DFT results

With r2SCAN, we obtain for ErMnGe (space group #62) an elastic constant (C11) of 174 GPa, an elastic constant (C12) of 55.1 GPa, an elastic constant (C13) of 43.3 GPa, an elastic constant (C22) of 161 GPa, an elastic constant (C23) of 60.4 GPa and an elastic constant (C33) of 127 GPa. Calculations on Ca8PtZn2 (space group #12) with r2SCAN yield an interband ε2 (0.5 eV) of 65, an interband ε2 (0.75 eV) of 40, an interband ε2 (1 eV) of 25, an interband ε2 (1.25 eV) of 17, an interband ε2 (1.5 eV) of 15 and an interband ε2 (2 eV) of 8.4. Calculations on NaGa(TeO3)2 (space group Pbca) with r²SCAN shifted to the HSE06 gap yield a refractive index at long wavelengths of 2.02, an electronic permittivity of 4.09, a refractive index at 589 nm of 2.08, a birefringence at long wavelengths of 0.102, a birefringence at 589 nm of 0.113 and a Abbe number of 25. Calculations on Mn2Pd6Sb (space group #12) with r2SCAN yield a states at Fermi level with spin-orbit coupling of 0.56 per eV per atom. Calculations on Ba2TmReO6 (space group #225) with r2SCAN yield a mean Bader charge (Ba) of 1.58 e, a mean Bader charge (Tm) of 2.15 e, a mean Bader charge (Re) of 2.56 e and a mean Bader charge (O) of -1.31 e. Calculations on Ca2Pd6BSb (space group #166) with r2SCAN yield an elastic constant (C11) of 148 GPa, an elastic constant (C12) of 63.3 GPa, an elastic constant (C13) of 82.7 GPa, an elastic constant (C33) of 158 GPa, an elastic constant (C44) of 34.4 GPa and an elastic constant (C14) of -14.2 GPa. With r2SCAN, we obtain for Ca2CuZn4Si3 (space group #115) an interband ε2 (3 eV) of 19 and an interband ε2 (5 eV) of 8.3. With r2SCAN, we obtain for Eu2OsH6 (space group #225) a shear modulus of 32.5 GPa, a Young's modulus of 82.1 GPa, a Poisson ratio of 0.26, a density of 7.87 g/cm³, a hydrostatic bulk modulus of 58.1 GPa and a universal anisotropy index of 0.13.